Calculations on SrCa5O6 (C2/m) with DFT-HSE06 yield a calculated widest gap near the Fermi level of 5.192 eV and a calculated gap between filled and empty levels of 5.192 eV. With PET-MAD-S 1.6 (machine-learned potential), we obtain for ordered Ti2PtSi1.5Ge0.5 (Amm2) a formation energy of -0.9 eV/atom. Calculations on Au substituting for Pd in ScPd (Pm-3m) (1 in 16) with DFT-r2SCAN yield a density of states within about 0.4 eV of the Fermi level of 0.644 states/eV per atom. With DFT-HSE06, we obtain for Sr2Sb2Te (I4/mmm) (remark: doubtful: it includes the strain energy of another functional's geometry) a formation energy of -1.1 eV/atom. Calculations on an atomically thin sheet of ordered In0.5Ga0.5S (Cm) (2 monolayers) with r2SCAN+D3(BJ) yield a cleavage energy of 0.4 J/m2. Calculations on the (0 0 1) surface plane of lambda-manganese dioxide (film 4.0 angstroms in thickness) with DFT-HSE06 (remark: not the ground state) yield an electron affinity of 5.2 eV. Experimentally, MnO2 (β, P42/mnm) has an electron affinity of 5.29 eV (pyrolytic, n-type, high vacuum after heat treatment). With DFT-HSE06, we obtain for a neutral Sc-site vacancy in ScPt2Zn (I4/mmm) (periodic cell with 32 atoms) a density of states within about 0.4 eV of the Fermi level of 0.238 states/eV per atom. With DFT-PBEsol, we obtain for the (0 1 0) surface plane of Ca2Cu2Ga (C2/c) (film 11.1 angstroms in thickness) a work function of 3.1 eV. With DFT-PBEsol, we obtain for a Rh-for-Ag substitution in orthorhombic silver aluminate (on 1 of 8 sublattice sites) a net spin moment of the cell of 1.926 μB and a largest spin moment on one atom of 1.120 μB. Calculations on a Mo-for-Ni substitution in Ni3Sn-type Ni3In (on 1 of 18 sublattice sites) with DFT-r2SCAN yield a density of states within about 0.4 eV of the Fermi level of 0.906 states/eV per atom, a spin polarisation near the Fermi level of -17.54 %, a net spin moment of the cell of 2.797 μB and a largest spin moment on one atom of 0.305 μB. Calculations on the (11-20) surface plane of barium metatantalate (P-31m) (film 10.7 angstroms in thickness) with DFT-r2SCAN yield an electron affinity of 2.9 eV. With rSCAN, we obtain for La3Pt2Si4 (C2/m) a density of states within about 0.4 eV of the Fermi level of 0.543 states/eV per atom. With DFT-r2SCAN, we obtain for PdNi7 (Fm-3m) (remark: doubtful: the average over energy may be far from the value at the Fermi level itself, and can even change the other way) a spin polarisation near the Fermi level of -73.62 %. Calculations on a neutral In-site vacancy (site 1 of 3) in ordered Sc0.4In0.6N (R3m) (periodic cell with 30 atoms) with DFT-PBEsol yield a net spin moment of the cell of 3 μB and a largest spin moment on one atom of 0.689 μB. With PET-OMAD-S (machine-learned potential), we obtain for a Zn-for-Mg substitution in MgRh3B (C2) (on 1 of 6 sublattice sites) a substitution energy of 0.6 eV. Calculations on Mn4RhCo3 (I4/mmm) with DFT-PBEsol yield a volume of 12 Å³/atom. Calculations on an atomically thin sheet of In2Si2P3Br3 with revTPSS (remark: doubtful) yield an ionization energy of 5.8 eV. Calculations on a neutral Br-site vacancy (2-fold site) in RbTaSBr4 (C2) (periodic cell with 28 atoms) with TM yield a net spin moment of the cell of 0.973 μB and a largest spin moment on one atom of 0.457 μB. Calculations on the (10-10) surface plane of La3Pt2CuIn3 (P-62m) (film 13.3 angstroms in thickness) with HISS yield a density of states within about 0.2 eV of the Fermi level of 0.539 states/eV per atom. Calculations on the (110) surface of WIr2Al (P4/mmm) (10.0 Å film) with HSE12s+SOC yield a calculated band gap of 0.0 eV. With DFT-r2SCAN, we obtain for V substituting for Ga in chalcopyrite CuGaTe2 (I-42d) (1 in 10) a net spin moment of the cell of 2 μB and a largest spin moment on one atom of 2.166 μB. Calculations on the (1 0 0) surface plane of Ca3Mg2Al7 (C2/m) (film 9.2 angstroms in thickness) with DFT-HSE06 (remark: doubtful: it includes the strain energy of another functional's geometry) yield a surface energy of 0.9 J/m2. Calculations on the (1 1 0) surface plane of TaIr4Al5 (P4/mmm) (film 8.3 angstroms in thickness) with DFT-r2SCAN yield a work function of 4.8 eV. Calculations on the (110) surface of BaGeP2 (I-42d) (15.2 Å film) with DFT-r2SCAN yield a calculated band gap of 1.1 eV.